Simulation summary

r2SCAN meta-GGA run on substitutional nitrogen impurity (N_O) in amorphous In-Ga-Zn-O of composition In:Ga:Zn = 3:2:1, charge -1, as a nitride ion, with N bonded to Ga at 1.91 Å, Zn at 1.99 Å, Ga at 2.01 Å, In at 2.10 Å (remark: a learned potential made the glass) finished: wavenumber of the highest harmonic normal mode of the defect in a frozen host = 687 1/cm, net atomic charge of that N from Bader analysis = -1.57 e
HSE06 on r²SCAN+rVV10 geometries run on non-polar Pbcn phase of Hf0.5Zr0.5O2 with 6.25% of the cations replaced by In and 6.25% by Ta, fully relaxed, single Hf14Zr14In2Ta2O64 SQS (remark: not checked against measurements) finished: calculated band gap Eg (counting any defect levels) = 5.8 eV
r²SCAN-D4//ωB97X-D3(BJ) run on gas-phase dissociative electron attachment e⁻ + SiMe2(NEtMe) → SiMe2⁻ + NEtMe (remark: not checked against measurements) finished: thermodynamic energy threshold E_thr at 0 K = 2.29 eV
r²SCAN+rVV10 run on bare NiAl(110), C atom (in CO; bonded to O, and to Ni of the surface) of reacted Mo(CO)6 (split into C5MoO5 (on Al and Ni) and CO (on Ni)), coverage 1.08 per nm² (remark: other products may be lower) finished: carbon–oxygen bond length = 1.15 angstrom, carbon–nickel bond distance to the surface = 1.75 angstrom, vertical distance above the highest heavy atom of the adsorbate-free surface = 1.8 angstrom
HSE06 hybrid DFT run on germanium, phosphorus in an interstitial position, most stable configuration on the diffusion path (remark: a rival form or path lies close; the same calculation in r2SCAN missed its lab check) finished: algebraically smallest eigenvalue of Pij, the elastic dipole tensor, in the +1 charge state with EF at the valence-band edge (positive if the crystal expands) = 7.0 eV, intermediate principal value of the elastic dipole tensor (positive = expansive) for charge state +1, Fermi level at the VBM = 9.5 eV, largest elastic dipole eigenvalue at charge +1, Fermi energy at the valence-band maximum (positive if the lattice expands) = 18.3 eV
r²SCAN+rVV10 with PBEsol's Born charges and ε∞ run on (La, Na) co-doped Ruddlesden-Popper Sr3Ti2O7 (2 La and 2 Na on Sr sites per 2 formula units), lowest arrangement found, stress-free, space group Cc, the ideal Ruddlesden-Popper cell's axes a ≤ b, single domain at 0 K and fixed strain (remark: this method missed its lab check; the cell is polar, so this may be a frozen ferroelectric's response) finished: ⟨εs⟩ = 53.0, static dielectric constant along a = 71.0, static εr along b = 71.1, total (ionic + electronic) dielectric constant in the c direction = 17.0
scalar-relativistic r²SCAN run on rhodium–barium neutral-atom pair in isolation, lowest state identified, spin-unrestricted SCF finished: ⟨S²⟩ at 0.8 Å = 3.76, ⟨S²⟩ at 0.9 Å = 0.75, ⟨S²⟩ at 1 Å = 0.76, ⟨S²⟩ at 1.1 Å = 0.76, ⟨S²⟩ at 1.2 Å = 0.75, ⟨S²⟩ at 1.3 Å = 0.75
r2SCAN meta-GGA run on amorphous mixed oxide of indium, gallium and zinc in the atomic proportions 2:3:1, metal atom (of those within 4 Å) whose 1s level changes most at an O vacancy (charge +2) (remark: such values missed their lab check; a learned potential made the glass; some sites include a lasting rearrangement of the glass) finished: absolute ⁷¹Ga C_Q (mean of 6 sites where that metal is Ga) = 19.7 MHz, lowest absolute value of e²qQ/h (C_Q) for ⁷¹Ga among 6 such sites occupied by gallium = 6.1 MHz, ⁷¹Ga QCC magnitude (C_Q), max. of 6 sites where the metal is Ga = 28.5 MHz, 1σ width of the distribution of ⁷¹Ga quadrupolar coupling magnitudes C_Q over 6 sites where that atom is gallium = 8.1 MHz
harmonic transition-state theory on r²SCAN+rVV10//rev-vdW-DF2 run on reaction Rh(C2H4)2(Cp)* → Rh(cyclo[CCHCHCHCH])(C2H4)2* + H* on Rh(211) (remark: the same calculation in rev-vdW-DF2 missed its lab check on barriers; the barrier may be far too high, as the path may not begin at the reactant's lowest pose; only an estimate, as no saddle converged; the slab's lower magnetic state isn't used) finished: log10(kf/s⁻¹) at 200 °C = 10.6, log10(kf/s⁻¹) at 300 °C = 11.2, log10(kf/s⁻¹) at 400 °C = 11.6, log10 of the reverse reaction rate per site in s⁻¹ at unit coverages and 300 °C = -4.2, log10 of the reaction probability per incident gas molecule at 300 °C = 0.0
r²SCAN+rVV10 run on a 2-atom Ti cluster on graphene, lowest flat-lying form finished: closest Ti···Ti contact within the cluster = 2.49 angstrom, min. distance to a surface carbon atom = 2.30 angstrom, net Bader charge of the cluster = 1.59 e, cluster-projected net spin moment, Hirshfeld scheme = 1.0 Bohr magnetons, cluster adhesion energy referenced to the unrelaxed gas-phase cluster in its supported shape (positive means bound) = 2.99 eV
r2SCAN meta-GGA run on rhodium aluminide (space group Pm-3m), free-standing (110) nanofilm (thickness 0.84 nm), 4-atomic-layer-thick film (remark: not checked against measurements) finished: excess energy with respect to bulk at 0 K = 0.398 eV per atom, surface excess energy based on nominal area at 0 K = 2.04 J m-2
transition-state theory with Eckart tunneling on r²SCAN-D4//ωB97X-D3(BJ) run on exchange reaction SnCl4(g) + SiH2Cl2(g) → SnHCl3(g) + SiHCl3(g) (remark: not checked against measurements) finished: log10 of the high-pressure-limit rate constant (cm³ molecule⁻¹ s⁻¹) at 100 °C = -31.2, log10 of the high-pressure-limit rate constant (cm³ molecule⁻¹ s⁻¹) at 200 °C = -27.7, log10 of the high-pressure-limit rate constant (cm³ molecule⁻¹ s⁻¹) at 300 °C = -25.5, log10 of the high-pressure-limit rate constant (cm³ molecule⁻¹ s⁻¹) at 400 °C = -23.9
r²SCAN-D4//ωB97X-D3(BJ) run on dissociative (e,2e) reaction of gas-phase GaF(OH) leading to neutral Ga(OH) and the F⁺ ion (remark: not checked against measurements) finished: thermodynamic energy threshold E_thr at 0 K = 20.92 eV
HSE06 hybrid DFT run on near-interface Si dangling bond with three C back-bonds at Al2O3/4H-SiC(0001), Si-face (0001) 4H-SiC under study at interface 1 with Al2O3, defect depth 0.9 Å in the 4H-SiC (remark: one site in one model; this method failed its lab check) finished: (+1/0) charge transition level above the VBM of 4H-SiC = 1.66 eV, (0/-1) charge transition level above the VBM of 4H-SiC = 2.52 eV
RPBE + defect scattering theory run on zirconium monosilicide (space group Cmcm), substitutional Cl (Cl_Zr) in the off-centre configuration (remark: not checked against measurements) finished: direction-averaged residual resistivity per atomic percent in the dilute limit = 56.5 μΩ cm per at.%
optB88-vdW//rev-vdW-DF2 run on Al(C2H5)3* dissociation to Al(C2H5)2* + C2H5* on the Al termination of θ-CuAl2(001) at a precoverage of 8.2 Cl atoms nm⁻², surface cell area 1.46 nm² (remark: the same calculation in rev-vdW-DF2 missed its lab check on clean surfaces' barriers; the surface itself rearranges) finished: activation energy (Ea) relative to the adsorbed reactant state = 0.40 eV
RPBE//r²SCAN+rVV10 run on CuI(110) surface, reaction Cu* + I* + pyridine(g) → Cu vacancy + CuI(py)(g) (py = pyridine) at a top Cu atom (originally bonded to 3 I), 1.52 nm² surface cell (remark: not checked against measurements; includes a rearrangement of the surface; the vacancy's form may be peculiar to r2SCAN+rVV10) finished: energy change of the overall reaction per etched atom = 0.15 eV
DFT (PBEsol) run on zinc(II) oxide, zinc-site lithium next to a zinc monovacancy, most stable configuration on the diffusion path (remark: the pair may not be bound; a rival form or path lies close; not checked against measurements) finished: algebraically smallest eigenvalue of Pij, the elastic dipole tensor, in the -3 charge state with EF at the valence-band edge (positive if the crystal expands) = -1.9 eV, intermediate principal value of the elastic dipole tensor (positive = expansive) for charge state -3, Fermi level at the VBM = -1.7 eV, largest elastic dipole eigenvalue at charge -3, Fermi energy at the valence-band maximum (positive if the lattice expands) = -1.3 eV
RPBE on rescaled r²SCAN geometries run on CoSi2 (space group Fm-3m), free-standing 0.71 nm thick (100) film, 5 atomic layers, both faces Si-terminated, with 7.1 O atoms/nm² adsorbed in an ordered layer on the top face, 300 K, current along [001] (remark: not checked against measurements) finished: ballistic Landauer conductance per width = 5.88 G₀/nm, Sharvin conductance per unit area = 0.635 ×10¹⁵ S/m², per-area ballistic conductance ratio (G/A)/(G/A)_bulk = 0.806, CRTA conductivity divided by the bulk value at identical τ = 0.485, ballistic conductance normalised by that of the bare film for the same transport direction = 0.854
r²SCAN on r²SCAN+rVV10 geometries run on clean W(110) surface, C atom (in C5H15N2Si; bonded to 3 H and Si, and to W of the surface) of reacted SiMe2(NMe2)2 (split into C5H15N2Si (on W) and CH3 (on W)), surface concentration Γ = 0.88 nm⁻² (remark: other products may be lower) finished: C Bader charge (ground state) = -0.75 e, Bader charge of C with the core hole (hole charge included) = -1.41 e, number of electrons gained by the adsorbate on core-hole formation from Bader analysis, which overestimates the charge transfer = 0.62
B3LYP-D4/C-PCM run on first transition state in the aqueous cleavage of the Si-F bond of Si(OH)2F-F by water, 3 further explicit waters, in pure water, associative path; at this point: Si-O forms finished: Si-F bond distance (bond to the leaving group) = 1.613 angstrom, magnitude of the imaginary frequency ν‡ = 32 1/cm, Si-O distance (forming bond) = 2.365 angstrom, forming bond–leaving group bond angle = 78 °
r²SCAN-D4//ωB97X-D3(BJ) run on the gas-phase dissociative ionization e⁻ + ZnMe2(PH3) → ZnMe(PH3)⁺ + CH3 + 2 e⁻ (remark: not checked against measurements) finished: thermodynamic energy threshold E_thr at 0 K = 8.28 eV
r2SCAN meta-GGA run on non-crystalline In-Zn oxide of metal composition In:Zn = 5:1, O atom (neighbours In at 2.09 Å (which has 5 O), In at 2.17 Å (6 O), In at 2.22 Å (5 O); 3.27 Å from the defect) at an O vacancy (charge +1; the missing O was bonded to 3 In; nearest metals In at 2.3 Å, In at 2.4 Å, In at 2.8 Å, In at 3.0 Å and In at 3.2 Å) (remark: not checked against measurements; a learned potential made the glass; it may ionize in a larger cell; this form is never the stable one in HSE06) finished: one-third of the trace of the ¹⁷O hyperfine tensor = -50.2 MHz, ¹⁷O hyperfine principal value (smallest in magnitude) = -40.4 MHz, principal ¹⁷O HFCC (middle in magnitude) = -41.4 MHz, ¹⁷O hyperfine coupling Azz (largest-magnitude principal value) = -68.9 MHz
r2SCAN meta-GGA run on a-InGaZnO4 (low density, 4.75 g/cc), O atom (bonded to 2 In and 2 Zn; 2.88 Å from the defect) at an O vacancy holding two H (charge 0; as two H on metals; the missing O was bonded to 1 In and 3 Zn; nearest metals Zn at 1.9 Å, In at 2.0 Å, Zn at 2.1 Å, Zn at 2.9 Å and Zn at 3.1 Å) (remark: not checked against measurements; a learned potential made the glass; with the core hole its sign may differ) finished: initial-state oxygen 1s core-electron binding energy minus its mean value in the film without defects = -0.18 eV, O 1s binding energy shift without final-state effects, relative to the same atom in the absence of the defect = -0.02 eV